DFT results

Task: estimate the r²SCAN0 result for YScIn2N4 [P2/m] (+2.4% biaxial strain in the (001) plane).
Answer: calculated minimum direct band gap 3.754 eV

Task: estimate the B3PW91 result for Mg<sub>2</sub>CdS<sub>2</sub>Se [Cmc2<sub>1</sub>, orthorhombic].
Answer: calculated minimum direct band gap 3.712 eV

Q: What does DD-RSH-CAM give for magnesium monoxide (MgO) [Fm-3m, cubic]?
A: The calculated minimum direct band gap is 8.497 eV.
Experiment gives it a band gap of 7.7 eV (rock salt).

Task: estimate the WC result for ScAgO<sub>2</sub> [P6<sub>3</sub>/mmc, hexagonal] (at 16 GPa).
Answer: calculated minimum direct band gap 2.639 eV